r2SCAN+rVV10 run on α-cristobalite SiO₂(101) with 2.4 -OSi(CH3)3 nm⁻² and 2.4 OH nm⁻², etch step (*O)Si(CH3)3 + H2O(g) → (*O)Si(CH3)2(OH) + CH4(g) (H2O replacing CH3), 1.63 nm² cell (remark: not checked against measurements; includes a rearrangement after desorption) finished: E_des of the gaseous product = -0.06 eV
r2SCAN+rVV10 run on chlorine-covered silicon (001) 2×1 surface, reaction SiH4(g) + Cl* → SiH3* + HCl(g) (exchange with a surface group; the two bonds swap partners) at a surface Si atom, 2.36 nm² cell (remark: not checked against measurements; includes a rearrangement after desorption; other bonds change too) finished: product desorption energy = -0.10 eV